1. CdBeSSe in Pmm2: PET-OMAD-S (machine-learned potential) enthalpy of formation -0.70 eV/atom
2. SnSi3 in Cm: r2SCAN meta-GGA mass density 3.603 g/cc, mean distance to the closest neighbouring atom 2.415 Å, unit-cell parameter a 13.38 Å, unit cell dimension b 4.038 Å, c 7.027 Å, cell angle beta (conventional cell) 99.81 degrees
3. KCu3Se2 in P-3m1, on the lattice of RbCu3Se2: DD-r2SCANH calculated electronic band gap 2.70 eV
4. Al3InNSb3 in R3m: DFT (PBEsol) c33 114.4 GPa, c44 21.70 GPa, Poisson's ratio (Hill) 0.328, longitudinal wave velocity of the polycrystalline aggregate 4.331 km/s, transverse wave speed c_T in a polycrystalline solid 2.190 km/s, elastic Debye temperature θ_D 248.7 K
5. Ga2InTeSe2 in P3m1, (0001) biaxial strain, ε_∥ = +3.6%, ε_⊥ = 0: rVV10 (remark: doubtful: the gap is so narrow that the bands may be crossed or inverted) calculated minimum vertical band gap 0.078 eV
6. Ga3AlInCuO8 in R3m: DFT (PBEsol) volume 10.6 Å³ per atom
7. Sc4BS3 in Cmmm: DFT (PBEsol) elastic Debye temperature θ_D 587.1 K
8. SnBaNa2Cl6 in R3, using the Na2SrSnCl6 cell parameters: DFT (PBEsol) lowest optical phonon frequency at Γ (imaginary shown as negative) 56.99 cm-1
9. NbTaCaO6 in Cm: HSE12+SOC calculated minimum vertical band gap 5.919 eV
10. Mg2SeTe in R-3m, under uniaxial strain of +1% in the [1-100] direction: PET-OMat-S (machine-learned potential) E(ε) − E(0) 0.614 meV atom⁻¹, σ_uniaxial (tensile > 0) 0.836 GPa
11. Mo5W in C2/m: DFT (PBEsol) mean density of states in a window of roughly ±0.2 eV centred on E_F 0.583 states/eV per atom
12. ZnMgO2 in R3m, at a pressure of 6 GPa: HSE06 hybrid DFT calculated electronic band gap 3.39 eV; vs measured: Mg0.5Zn0.5O (alloy): band gap 4.5 eV (film, metastable solid solution)
13. Si4GeC3 in P-43m: r2SCAN meta-GGA mass density 3.625 g/cc, mean distance to the closest neighbouring atom 1.995 Å, unit-cell parameter a 4.661 Å, mean C–neighbor distance (4 nearest neighbors) 1.966 Å, mean Ge–neighbor distance (4 nearest neighbors) 2.195 Å
14. SrCaAu2Ga2 in P-3m1, -0.75% uniaxial strain along [1-100]: HSE06 hybrid DFT calculated electronic band gap 0.00 eV
15. MgIn2TiO6 in R3: MACE-MPA-0 (machine-learned potential) B_0 146 GPa
16. Cd5Mg2S7 in R3m: PBEsol+D3(BJ) volume 23.7 Å³ per atom